DFT results

3C-SiC in F-43m, Co on Si's site, neutral, 1 unpaired electron, 1e20 defects/cm³
functional: r2SCAN + T-matrix and Boltzmann transport
remark: this method missed its lab check; leaves out scattering by the defect's spin or reorientation; rough, as its spin state depends on the k-points; rough, as a distortion around the defect is nearly unstable
mean phonon-defect scattering rate (2 THz): 2400 ns⁻¹
mean phonon-defect scattering rate (3 THz): 360 ns⁻¹
mean phonon-defect scattering rate (4 THz): 190 ns⁻¹
mean phonon-defect scattering rate (6 THz): 230 ns⁻¹
mean phonon-defect scattering rate (8 THz): 170 ns⁻¹
mean phonon-defect scattering rate (12 THz): 88 ns⁻¹

rutile SnO2 in P42/mnm, No. 136, substitutional cobalt on the tin site (Co_Sn), neutral, 1 unpaired electron, 1e20 defects/cm³
functional: HSE06 (partly with r2SCAN force constants) + T-matrix and Boltzmann transport
remark: the same calculation in r2SCAN missed its lab check; leaves out scattering by the defect's spin or reorientation
mean phonon-defect scattering rate (1.5 THz): 0.48 ns⁻¹
mean phonon-defect scattering rate (2 THz): 1.6 ns⁻¹
mean phonon-defect scattering rate (3 THz): 15 ns⁻¹
mean phonon-defect scattering rate (4 THz): 48 ns⁻¹
mean phonon-defect scattering rate (6 THz): 79 ns⁻¹
mean phonon-defect scattering rate (8 THz): 82 ns⁻¹

MgO in Fm-3m, Re on Mg's site, charge -1, no free-carrier scattering, 1e20 defects/cm³
functional: PBEsol (partly with r2SCAN force constants) + T-matrix and Boltzmann transport
remark: the same calculation in r2SCAN missed its lab check on dopants that give free carriers; the defect's scattering is probably a little low
mean phonon-defect scattering rate (2 THz): 7.9 ns⁻¹
mean phonon-defect scattering rate (3 THz): 79 ns⁻¹
mean phonon-defect scattering rate (4 THz): 410 ns⁻¹
mean phonon-defect scattering rate (6 THz): 220 ns⁻¹
mean phonon-defect scattering rate (8 THz): 120 ns⁻¹
mean phonon-defect scattering rate (12 THz): 140 ns⁻¹

wurtzite ZnO, substitutional manganese on the zinc site (Mn_Zn), charge +1, 4 unpaired electrons, no free-carrier scattering, 1e20 defects/cm³
functional: r2SCAN + T-matrix and Boltzmann transport
remark: this method missed its lab check on dopants that give free carriers; the defect's scattering is probably a little low; leaves out scattering by the defect's spin or reorientation; the longest shear waves are probably too slow
mean phonon-defect scattering rate (0.5 THz): 0.081 ns⁻¹
mean phonon-defect scattering rate (1 THz): 0.81 ns⁻¹

monoclinic Ga2O3, substitutional tungsten on the gallium site (W_Ga), octahedral Ga site, charge +2, 1 unpaired electron, no free-carrier scattering, 1e20 defects/cm³
functional: r2SCAN + T-matrix and Boltzmann transport
remark: this method missed its lab check on dopants that give free carriers; the defect's scattering is probably a little low; leaves out scattering by the defect's spin or reorientation; the longest shear waves are probably too slow
mean phonon-defect scattering rate (1 THz): 0.59 ns⁻¹

Ge-I, strontium on a lattice site (Sr_Ge), charge -2, Sr relaxed off the site, like an interstitial beside a vacancy, no free-carrier scattering, 1e20 defects/cm³
functional: HSE06 (partly with r2SCAN force constants) + T-matrix and Boltzmann transport
remark: the same calculation in r2SCAN missed its lab check on dopants that give free carriers; from a small supercell, whose images affect the defect strongly; rough, as an atom is too loosely held to be harmonic
mean phonon-defect scattering rate (0.5 THz): 1.2 ns⁻¹
mean phonon-defect scattering rate (1 THz): 12 ns⁻¹
mean phonon-defect scattering rate (1.5 THz): 63 ns⁻¹
mean phonon-defect scattering rate (2 THz): 140 ns⁻¹
mean phonon-defect scattering rate (3 THz): 110 ns⁻¹
mean phonon-defect scattering rate (4 THz): 57 ns⁻¹

ZnInGaO4 in R3m, No. 160, substitutional boron on the indium site (B_In), ordered model, charge +3, 1 unpaired electron, B relaxed off the site, no free-carrier scattering, 1e20 defects/cm³
functional: HSE06 (partly with r2SCAN force constants) + T-matrix and Boltzmann transport
remark: the same calculation in r2SCAN missed its lab check on dopants that give free carriers; the defect's scattering is probably a little low; leaves out scattering by the defect's spin or reorientation; the real, disordered material conducts heat much less well
mean phonon-defect scattering rate (0.5 THz): 0.20 ns⁻¹
mean phonon-defect scattering rate (1 THz): 3.3 ns⁻¹
mean phonon-defect scattering rate (1.5 THz): 16 ns⁻¹
mean phonon-defect scattering rate (2 THz): 53 ns⁻¹
mean phonon-defect scattering rate (3 THz): 120 ns⁻¹
mean phonon-defect scattering rate (4 THz): 150 ns⁻¹

zinc-blende GaAs in F-43m, No. 216, interstitial boron atom (B_i), charge -1, no free-carrier scattering, 1e20 defects/cm³
functional: PBEsol (partly with r2SCAN force constants) + T-matrix and Boltzmann transport
remark: the same calculation in r2SCAN missed its lab check on dopants that give free carriers; the defect's scattering is probably a little low; from a small supercell, whose images affect the defect strongly
mean phonon-defect scattering rate (0.5 THz): 0.36 ns⁻¹
mean phonon-defect scattering rate (1 THz): 11 ns⁻¹
mean phonon-defect scattering rate (1.5 THz): 93 ns⁻¹
mean phonon-defect scattering rate (2 THz): 100 ns⁻¹
mean phonon-defect scattering rate (3 THz): 110 ns⁻¹
mean phonon-defect scattering rate (4 THz): 45 ns⁻¹

α-Al2O3 in R-3c, No. 167, substitutional carbon on the oxygen site (C_O), neutral, 2 unpaired electrons, 1e20 defects/cm³
functional: HSE06 (partly with r2SCAN force constants) + T-matrix and Boltzmann transport
remark: the same calculation in r2SCAN missed its lab check; leaves out scattering by the defect's spin or reorientation
mean phonon-defect scattering rate (2 THz): 0.12 ns⁻¹
mean phonon-defect scattering rate (3 THz): 0.68 ns⁻¹
mean phonon-defect scattering rate (4 THz): 2.3 ns⁻¹
mean phonon-defect scattering rate (6 THz): 18 ns⁻¹
mean phonon-defect scattering rate (8 THz): 59 ns⁻¹
mean phonon-defect scattering rate (12 THz): 80 ns⁻¹